Ni8Al (I4/mmm) by PBEsol -> net magnetic moment 0.32 μB per atom
Ir₅CuAl₄ (P4/mmm, no. 123) by SevenNet-0 (machine-learned potential) -> lowest optical phonon at the zone centre (negative if imaginary) 46.20 cm⁻¹